Calculated properties

amorphous InGaZnO₄, O atom (bonded to 3 In and 1 Ga; 3.35 Å from the defect) at an O vacancy holding one H (charge +1; as H on metal; the missing O was bonded to 3 In and 1 Zn; nearest metals Zn at 1.8 Å, In at 2.1 Å, In at 2.4 Å, In at 2.5 Å and Ga at 3.6 Å) by DFT (r2SCAN) (remark: not checked against measurements; a learned potential made the glass; without the cell's charged background, about 0.2 eV higher per unit of positive charge; with the core hole its sign may differ) -> initial-state O 1s core-level shift (CLS) from the mean O binding energy in the defect-free film 0.30 eV, ΔEB(O 1s, initial state) with respect to the same site in the defect-free cell 0.05 eV
H interstitial in 2:1:2 (In:Ga:Zn) amorphous In-Ga-Zn oxide, mean over samples by HISS (remark: a learned potential made the glass; the activation energy is too high, to judge by measurements) -> long-range diffusion barrier relative to the most stable site, q = +1 1.46 eV
gas-phase dissociative ionization e⁻ + Mo(iPrCp)H → Mo(iPrCp)⁺ (rearranged) + H + 2 e⁻ by r2SCAN-D4//ωB97X-D3(BJ) (remark: not checked against measurements; a ground state's spin is unsure) -> reaction threshold energy from thermochemistry at 0 K 8.66 eV
Ru(0001) with 4.0 Cl per nm² on its terrace, etch step *RuCl + *Cl → RuCl2(g) (the Ru is an adatom, and takes Cl from the terrace), 1.01 nm² cell by r2SCAN+rVV10 -> Bader charge on the reacting Cl atom in the transition state -0.46 e
unpassivated silicon (100) in the p(2×2) tilted-dimer structure, C atom (in C4H10AlO; bonded to H, O and 2 C) of reacted AlMe2(OiPr) (split into C4H10AlO (on Si) and CH3 (on Si)), coverage 0.85 per nm² by r2SCAN ΔSCF on r2SCAN+rVV10 geometries (remark: not checked against measurements; other products may be lower) -> initial-state part of the C 1s shift (relative to C bonded to H, O and 2 C in gaseous AlMe2(OiPr)) 2.14 eV
ordered Hf₀.₅Zr₀.₅O₂ [Pc, #7], N replacing O (N(O)), an ordered alloy, in its lowest form at each charge by hybrid DFT (HSE06) (remark: the supercell may bias an open shell's anisotropy; not checked against measurements) -> change in charged-state formation energy at EF = VBM, q = +2, hydrostatic ΔV/V = -1.5% 126 meV, change in charged-state formation energy at EF = VBM, q = +2, hydrostatic ΔV/V = +1.5% -132 meV, E_form(ε_biax = -2%) − E_form(ε_biax = 0), (001) plane, q = +2, EF = EV 180 meV, E_form(ε_biax = +2%) − E_form(ε_biax = 0), (001) plane, q = +2, EF = EV -196 meV, ΔE^f (q = +2, EF = Ev, σ ∥ [100], ε = -1%) 25 meV, ΔE^f (q = +2, EF = Ev, σ ∥ [100], ε = +1%) -25 meV
pristine Mo(110), reaction pyridine → C5H4N* + H* (by C-H scission), 1.12 nm² cell by RPBE//r2SCAN+rVV10 (remark: not checked against measurements) -> ΔE, separated reactants → adsorbed products -1.32 eV
quartz (SiO₂) [P3₂21, #154], N replacing O next to Ge replacing Si (N(O)–Ge(Si)), charge +1, spin 1, about C1 symmetry, nucleus: Ge with 3 O at 1.70 to 1.71 Å and 1 N at 1.90 Å, part of the defect, 1.9 Å from the atom with the most spin by r2SCAN on HSE06 geometries (remark: the isotropic part lacks core polarization) -> a_iso(⁷³Ge) 10.6 MHz, uniaxial part (A∥ − A_iso)/2 of the Ge-73 hyperfine tensor 0.51 MHz
Ba-substituted perovskite SrTiO₃ (1 Ba on Sr sites per 4 formula units), (111) film at -2% biaxial strain, space group Pm, pseudocubic axes a ≤ b ≤ c by DFT (LDA) (remark: not checked against measurements; functionals disagree on how polar it is; for one orientation of the dopants; omits the quantum motion that keeps real SrTiO3 non-polar; includes local shifts around the defects) -> average polar shift of Ti in the a direction 0.007 Å, mean polar displacement Δ_Ti along b 0.014 Å, average Ti polar off-centering along c 0.014 Å
dissociative electron capture by gaseous LuH₃ to give LuH₂ + H⁻ by PBE0-D3(BJ)//ωB97X-D3(BJ) (remark: not checked against measurements) -> reaction threshold energy from thermochemistry at 0 K 2.30 eV
gas-phase reaction Fe(C2H4)(CO)4 → Fe(CO)4 + C2H4 by PBE0-D3(BJ) -> Fe-C bond distance to the departing ligand in the reactant complex 2.090 Å, overall Wiberg-Mayer bond order between the leaving ligand and the rest of the complex 0.81, net Bader charge on the leaving group in the reactant -0.15 e, vertical electronic dissociation energy (unrelaxed fragments) 223 kJ/mol
an isolated pair of neutral P and Te atoms, lowest electronic state found, relative to the separate atoms by scalar-relativistic LDA (remark: not checked against measurements) -> energy relative to the separated atoms at R = 1.2 Å 59.00 eV, energy relative to the separated atoms at R = 1.3 Å 38.83 eV, energy relative to the separated atoms at R = 1.4 Å 24.48 eV, energy relative to the separated atoms at R = 1.5 Å 14.36 eV, energy relative to the separated atoms at R = 1.6 Å 7.355 eV, energy relative to the separated atoms at R = 1.8 Å -0.467 eV